Computed values

ErFe3N4 [Cm]
functional: DFT-r2SCAN
remark: 4f moments left out
magnetic moment: 0.00 μB/atom

LiHgTe2 [R-3m]
functional: r2SCAN+rVV10
formation energy: -0.33 eV/atom

Ga2TaTe5 [P21/c]
functional: r2SCAN+rVV10
volume: 31.0 Å³/atom

MnTi2GeO6 [P-3]
functional: r2SCAN+U
largest atomic moment: 4.15 μB
magnetisation: 0.00 T
lead of parallel spins over the best other order: -35 meV per magnetic atom

MoCrRh6 [P-6m2]
functional: DFT-r2SCAN
formation energy: -0.20 eV/atom

NaLaTaMoO6 [P21]
functional: DFT-r2SCAN
magnetisation with spins free to turn: 0.00 T
net moment per magnetic atom with spins free to turn: 0.00 μB

Mg2VSe4F [C2/m]
functional: r2SCAN+rVV10
density: 4.72 g/cm³
energy above competing phases: 151 meV/atom
cohesive energy: 3.99 eV/atom
states at Fermi level: 0.16 per eV per atom

LaSc2Ge3 [P21/c]
functional: DFT-r2SCAN
volume: 22.0 Å³/atom